{"formula": "ordered InP0.25As0.25Sb0.5", "sg": "P3m1", "case": "-2.25% equibiaxial strain in (0001)", "xc": "DFT-r2SCAN", "energy relative to the unstrained cell [meV/atom]": 11.12, "mean in-plane stress, positive in tension [GPa]": -2.610}
{"formula": "SnHfS4", "case": "nanosheet, ε = +4.5% along the shortest lattice translation, zero transverse strain", "xc": "DFT-PBEsol", "energy relative to the unstrained cell [meV/atom]": 16.92, "uniaxial stress, positive in tension [N/m]": 3.092}
{"formula": "InTlP2", "sg": "R3m", "case": "+1% equibiaxial strain in (11-20)", "xc": "MACE-MPA-0+D3(BJ) (machine-learned potential)", "energy relative to the unstrained cell [meV/atom]": 1.637, "mean in-plane stress, positive in tension [GPa]": 0.996}
{"formula": "Ga4Al3P7", "sg": "R3m", "case": "-1% biaxial strain in the (0001) plane", "xc": "DFT-PBE", "energy relative to the unstrained cell [meV/atom]": 2.568, "mean in-plane stress, positive in tension [GPa]": -1.867}